{"formula": "Y6Ir5", "sg": "Immm, no. 71", "case": "(001) slab", "xc": "r²SCAN+rVV10", "γ_surf [J/m²]": 1.47}
{"formula": "SbSe2", "sg": "P-3m1, no. 164", "case": "(0001) slab", "xc": "r²SCAN+rVV10", "γ_surf [J/m²]": 0.17}
{"formula": "dizirconium silicide", "sg": "I4/mcm, no. 140", "case": "(110) slab", "xc": "r²SCAN+rVV10", "γ_surf [J/m²]": 2.54}
{"formula": "silver(I) sulfide", "sg": "Cmcm, no. 63", "case": "(102) slab", "xc": "r²SCAN+rVV10", "γ_surf [J/m²]": 0.51}
{"formula": "AgAl3As2Te2", "sg": "Fmm2, no. 42", "case": "(100) slab", "xc": "r²SCAN", "γ_surf [J/m²]": 0.48}
{"formula": "AgCuZnGeTe4", "sg": "I-4", "case": "(112) surface", "xc": "r²SCAN", "remark": "may be polar", "γ_surf [J/m²]": 0.40}
{"formula": "ScRu2Al", "sg": "Fm-3m", "case": "(100) surface", "xc": "r²SCAN", "γ_surf [J/m²]": 2.16}
{"formula": "Fe5Co", "sg": "Cmmm", "case": "(120) surface", "xc": "r²SCAN", "γ_surf [J/m²]": 2.67}
{"formula": "PbVO3", "sg": "P4mm, no. 99", "case": "(110) slab", "xc": "r²SCAN", "γ_surf [J/m²]": 0.74}
{"formula": "Cd2Ta2O7", "sg": "Fd-3m", "case": "(331) surface", "xc": "r²SCAN", "γ_surf [J/m²]": 1.45}
{"formula": "Mo4FeB3", "sg": "I4/mcm, no. 140", "case": "(103) slab", "xc": "r²SCAN", "γ_surf [J/m²]": 3.35}
{"formula": "TiTa3N4", "sg": "Pm-3m, no. 221", "case": "(310) slab", "xc": "r²SCAN", "remark": "perhaps lowered by a distortion", "γ_surf [J/m²]": 1.63}
{"formula": "Sc2SBr2", "sg": "P3m1, no. 156", "case": "(01-11) slab", "xc": "r²SCAN+rVV10", "remark": "perhaps lowered by a distortion", "γ_surf [J/m²]": 0.21}
{"formula": "Nb3C2", "sg": "Fddd", "case": "(010) surface", "xc": "r²SCAN", "γ_surf [J/m²]": 2.18}
{"formula": "CaPdIn2", "sg": "Cmcm, no. 63", "case": "(170) slab", "xc": "r²SCAN", "γ_surf [J/m²]": 0.83}
{"formula": "BaY2Te4", "sg": "Pnma, no. 62", "case": "(101) slab", "xc": "r²SCAN", "γ_surf [J/m²]": 0.57}
{"formula": "Mn2Ni5Ge", "sg": "Pbam, no. 55", "case": "(010) slab", "xc": "r²SCAN", "γ_surf [J/m²]": 1.94}
{"formula": "BiGaSe3", "sg": "P21/m", "case": "(101) surface", "xc": "r²SCAN", "γ_surf [J/m²]": 0.07}
{"formula": "FePt5Ga2", "sg": "Cmmm, no. 65", "case": "(110) slab", "xc": "r²SCAN", "γ_surf [J/m²]": 1.66}
{"formula": "BiCuTe2", "sg": "P3m1", "case": "(01-12) surface", "xc": "r²SCAN", "γ_surf [J/m²]": 0.24}
{"formula": "MgZn3O4", "sg": "Cm", "case": "(31-3) surface", "xc": "r²SCAN", "γ_surf [J/m²]": 1.26}
{"formula": "YMoB4", "sg": "Pbam, no. 55", "case": "(211) slab", "xc": "r²SCAN+rVV10", "γ_surf [J/m²]": 2.75}
{"formula": "LiMgAsO4", "sg": "Pnma", "case": "(010) surface", "xc": "r²SCAN+U", "remark": "may be polar", "γ_surf [J/m²]": 1.30}
{"formula": "LaAgMg2F8", "sg": "I4/mmm, no. 139", "case": "(211) slab", "xc": "r²SCAN", "remark": "perhaps lowered by a distortion", "γ_surf [J/m²]": 0.19}